First-principles data

Formula  Case  Theory  Remark  Standard deviation of the defect formation energy across sites (q = +2) [eV]
O vacancy in amorphous In–Ga–Mg–O with a cation ratio In:Ga:Mg of 1:1:1  E_F − E_CBM = 0, Δμ = 0 with respect to ½O2  HSE06 (relaxed in HSE06)  a learned potential made the glass; not checked against measurements  0.59